Task: estimate the r2SCAN result for GaAgRuLa2 (P21/m).
Answer: ε″ (interband, 0.5 eV) 80, ε″ (interband, 0.75 eV) 52, ε″ (interband, 1 eV) 38, ε″ (interband, 1.25 eV) 29, ε″ (interband, 1.5 eV) 25 and ε″ (interband, 2 eV) 21

Task: estimate the r²SCAN+rVV10 result for SnTe5 (P2/m).
Answer: ε″ (interband, 0.5 eV) 78, ε″ (interband, 0.75 eV) 56, ε″ (interband, 1 eV) 43, ε″ (interband, 1.25 eV) 36, ε″ (interband, 1.5 eV) 43 and ε″ (interband, 2 eV) 40

Task: estimate the r2SCAN result for Hf3Ni2Ge3 (Cmcm).
Answer: ε″ (interband, 0.5 eV) 47, ε″ (interband, 0.75 eV) 33, ε″ (interband, 1 eV) 27, ε″ (interband, 1.25 eV) 22, ε″ (interband, 1.5 eV) 21 and ε″ (interband, 2 eV) 18

Q: What does r2SCAN give for BiAlMg14 (Amm2)?
A: The ε″ (interband, 3 eV) is 4.1 and the ε″ (interband, 5 eV) is 0.91.

Q: What does r2SCAN give for ZnPtTi (P63/mmc)?
A: The ε″ (interband, 3 eV) is 10 and the ε″ (interband, 5 eV) is 9.2.

Q: What does r²SCAN+rVV10 give for Bi12Rh4Ba (Im-3)?
A: The ε″ (interband, 0.5 eV) is 36, the ε″ (interband, 0.75 eV) is 18, the ε″ (interband, 1 eV) is 37, the ε″ (interband, 1.25 eV) is 40, the ε″ (interband, 1.5 eV) is 41 and the ε″ (interband, 2 eV) is 32.

Task: estimate the r2SCAN result for Ga3Pd4Sr2Sb (P-4m2).
Answer: ε″ (interband, 0.5 eV) 79, ε″ (interband, 0.75 eV) 52, ε″ (interband, 1 eV) 36, ε″ (interband, 1.25 eV) 29, ε″ (interband, 1.5 eV) 28 and ε″ (interband, 2 eV) 11

Task: estimate the r²SCAN+rVV10 result for KN2H6S (C2/c).
Answer: ε″ (interband, 3 eV) 0.72 and ε″ (interband, 5 eV) 0.90

Task: estimate the r2SCAN result for Cr4GaS8 (F-43m).
Answer: ε″ (interband, 0.5 eV) 6.8, ε″ (interband, 0.75 eV) 6.3, ε″ (interband, 1 eV) 3.2, ε″ (interband, 1.25 eV) 1.9, ε″ (interband, 1.5 eV) 2.8 and ε″ (interband, 2 eV) 4.4

Task: estimate the r²SCAN+rVV10 result for AlBiSe2 (R-3m).
Answer: ε″ (interband, 3 eV) 9.4 and ε″ (interband, 5 eV) 5.7

Q: What does r2SCAN give for TaNbRhPt (Pmmm)?
A: The ε″ (interband, 3 eV) is 16 and the ε″ (interband, 5 eV) is 12.

Task: estimate the r2SCAN result for Pt8YSb2 (C2/m).
Answer: ε″ (interband, 0.5 eV) 82, ε″ (interband, 0.75 eV) 59, ε″ (interband, 1 eV) 44, ε″ (interband, 1.25 eV) 38, ε″ (interband, 1.5 eV) 29 and ε″ (interband, 2 eV) 19

Task: estimate the r2SCAN result for Ba2Pt4SnGe3 (P-4m2).
Answer: ε″ (interband, 3 eV) 6.1 and ε″ (interband, 5 eV) 7.0

Q: What does r2SCAN give for ordered BaPt3In0.5Ga0.5 (R-3m)?
A: The ε″ (interband, 3 eV) is 11 and the ε″ (interband, 5 eV) is 5.2.

Q: What does r2SCAN give for Ir4LaSe8 (R-3m)?
A: The ε″ (interband, 0.5 eV) is 15, the ε″ (interband, 0.75 eV) is 7.0, the ε″ (interband, 1 eV) is 0.73, the ε″ (interband, 1.25 eV) is 0.86, the ε″ (interband, 1.5 eV) is 1.4 and the ε″ (interband, 2 eV) is 7.8.

Q: What does r2SCAN give for ZrTiCu4 (P4/mmm)?
A: The ε″ (interband, 3 eV) is 13 and the ε″ (interband, 5 eV) is 11.

Q: What does r2SCAN give for Ga2CoMn (I4/mmm)?
A: The ε″ (interband, 0.5 eV) is 15, the ε″ (interband, 0.75 eV) is 20, the ε″ (interband, 1 eV) is 37, the ε″ (interband, 1.25 eV) is 40, the ε″ (interband, 1.5 eV) is 41 and the ε″ (interband, 2 eV) is 24.

Q: What does r2SCAN give for RhV2C (R3m)?
A: The ε″ (interband, 0.5 eV) is 85, the ε″ (interband, 0.75 eV) is 107, the ε″ (interband, 1 eV) is 56, the ε″ (interband, 1.25 eV) is 52, the ε″ (interband, 1.5 eV) is 47 and the ε″ (interband, 2 eV) is 30.

Task: estimate the r2SCAN result for AgPt2Ba5 (I4/mcm).
Answer: ε″ (interband, 0.5 eV) 67, ε″ (interband, 0.75 eV) 43, ε″ (interband, 1 eV) 32, ε″ (interband, 1.25 eV) 21, ε″ (interband, 1.5 eV) 14 and ε″ (interband, 2 eV) 8.6

Q: What does r²SCAN+U give for HfCoSr2O6 (P4/mmm)?
A: The ε″ (interband, 0.5 eV) is 5.2, the ε″ (interband, 0.75 eV) is 3.1, the ε″ (interband, 1 eV) is 1.5, the ε″ (interband, 1.25 eV) is 0.93, the ε″ (interband, 1.5 eV) is 1.9 and the ε″ (interband, 2 eV) is 5.0.

Q: What does r2SCAN give for Y2ScPd5Al2 (P4/mbm)?
A: The ε″ (interband, 0.5 eV) is 77, the ε″ (interband, 0.75 eV) is 31, the ε″ (interband, 1 eV) is 27, the ε″ (interband, 1.25 eV) is 16, the ε″ (interband, 1.5 eV) is 11 and the ε″ (interband, 2 eV) is 8.1.

Q: What does r2SCAN give for Pt5NiSc6 (Cmmm)?
A: The ε″ (interband, 0.5 eV) is 28, the ε″ (interband, 0.75 eV) is 10, the ε″ (interband, 1 eV) is 13, the ε″ (interband, 1.25 eV) is 8.1, the ε″ (interband, 1.5 eV) is 6.5 and the ε″ (interband, 2 eV) is 7.2.

Task: estimate the r2SCAN result for AlZnY (P-6m2).
Answer: ε″ (interband, 0.5 eV) 20, ε″ (interband, 0.75 eV) 22, ε″ (interband, 1 eV) 17, ε″ (interband, 1.25 eV) 26, ε″ (interband, 1.5 eV) 23 and ε″ (interband, 2 eV) 12

Task: estimate the r2SCAN result for MoNiSi (P21/m).
Answer: ε″ (interband, 0.5 eV) 79, ε″ (interband, 0.75 eV) 51, ε″ (interband, 1 eV) 30, ε″ (interband, 1.25 eV) 24, ε″ (interband, 1.5 eV) 27 and ε″ (interband, 2 eV) 23